Calculated properties

Sc₃Bi₂Te (#164) was studied in HSE12, where its calculated E_gap equals 0.00 eV.
SnPbO2 (P21/m) (4 + 4 superlattice) was studied in HSE06+D3(BJ), where its calculated E_gap equals 0.47 eV.
Within optB88-vdW, Hf₃Ti₃Te₄Se₂ (#155) (2 + 2 superlattice) is found to have a calculated E_gap of 0.00 eV.
ordered Mo₀.₅W₀.₅N (#187) (4 + 4 superlattice) was studied in r2SCAN, where its calculated E_gap equals 0.00 eV.
Within MGGAC, ordered Sn₀.₅Si₀.₅O₂ (#88) is found to have a calculated E_gap of 3.34 eV.
Hf₃Te₂Se (#155) was studied in HSE06, where its calculated E_gap equals 0.00 eV.
Within PBEsol, SrCaMgH6 (P3m1) (1 + 1 superlattice) is found to have a calculated E_gap of 2.14 eV.
NbMoW₆ (#47) (1 + 1 superlattice) was studied in HSE06, where its calculated E_gap equals 0.00 eV.
Within TPSS, Cs2Al2BiAsH2 (P3m1) (1 + 1 superlattice) (remark: doubtful: the gap is so narrow that the bands may be crossed or inverted) is found to have a calculated E_gap of 0.09 eV.
Within HSE06, Ga₄Se₃STe₂ (#8) is found to have a calculated E_gap of 2.61 eV.
TaNbWAl (#99) (3 + 3 superlattice) was studied in r2SCAN, where its calculated E_gap equals 0.00 eV.
Within r2SCAN, TiCu₂Al (#123) is found to have a calculated E_gap of 0.00 eV.